First-principles data

Q: What does PBE+D3(BJ) give for W2Mo2SSe7 [Cm] ((100)-plane biaxial strain: +1.5%, cell clamped out of plane)?
A: The average nearest-neighbor distance is 2.508 Å, the shortest W nearest-neighbour distance is 2.419 Å and the maximum first-shell bond length around tungsten is 2.553 Å.

Task: estimate the DFT (PBE) result for InAlP2 [P3m1] ((0001)-plane biaxial strain: +1%, cell clamped out of plane).
Answer: average nearest-neighbor distance 2.459 Å, shortest P nearest-neighbour distance 2.390 Å and maximum first-shell bond length around phosphorus 2.596 Å

Q: What does DFT (r2SCAN) give for Sr2FeTaO6 [P4/mmm] (uniaxial ε_[100] = +1.5%, ε_⊥ = 0)?
A: The average nearest-neighbor distance is 2.114 Å, the shortest O nearest-neighbour distance is 1.956 Å and the maximum first-shell bond length around oxygen is 2.094 Å.

Task: estimate the DFT (PBE) result for a 2D slab of BiCl3 (uniaxial strain ε_yy = +0.8%, y in-plane and ⊥ shortest lattice vector).
Answer: average nearest-neighbor distance 2.752 Å, distance between the outermost atomic planes 3.135 Å, shortest Cl nearest-neighbour distance 2.751 Å, maximum first-shell bond length around chlorine 2.754 Å and in-plane lateral strain -0.473 %

Task: estimate the DFT (PBEsol) result for Ga7P4As3 [R3] ((0001)-plane biaxial strain: +1%, cell clamped out of plane).
Answer: average nearest-neighbor distance 2.388 Å, shortest P nearest-neighbour distance 2.369 Å and maximum first-shell bond length around phosphorus 2.394 Å

Q: What does DFT (r2SCAN) give for TaWRu3Co3 [P4mm] (+1.5% biaxial strain in the (001) plane, other dimensions held)?
A: The average nearest-neighbor distance is 2.614 Å, the shortest W nearest-neighbour distance is 2.626 Å and the maximum first-shell bond length around tungsten is 2.695 Å.

Task: estimate the DFT (r2SCAN) result for HgZnSeTe [R3m] ((10-10)-plane biaxial strain: -3%, cell clamped out of plane).
Answer: average nearest-neighbor distance 2.505 Å, shortest Se nearest-neighbour distance 2.398 Å and maximum first-shell bond length around selenium 2.643 Å

Q: What does DFT (PBE) give for LiCaAlAs2 [Pmmm] (using the LiCaAlP2 cell parameters)?
A: The average nearest-neighbor distance is 2.563 Å and the As-site bond length averaged over the 4 nearest neighbours is 2.467 Å.